First-principles data

Crystal	Symmetry	Functional	Average interband ε₂ between 800 and 2500 nm
PtPdIrRu	#99	r2SCAN	112
In3Au8	#12	r2SCAN	37
Sn2In3Sr3	#63	r2SCAN	25
InZnAuSc	#216	r2SCAN	23